Computed values

r2SCAN, averaged at 300 K run on KLiZnO2 (C2/m) finished: mean hole effective mass m_h* = 2.88 m_e
HSE06 hybrid DFT run on orthorhombic Rb2NaP (rubidium sodium phosphide) (Cmcm, no. 63) finished: magnetic moment = 0.00 μB per atom